crystal & case & method & distance from the Rh atom to its nearest neighbour, Te (charge -1) [Å] & displacement of the Rh atom from the lattice site (charge -1) [Å] \\
\hline
2H-MoTe2 & Rh replacing Mo (Rh_Mo) & r2SCAN+rVV10 & 2.64 & 0.24 \\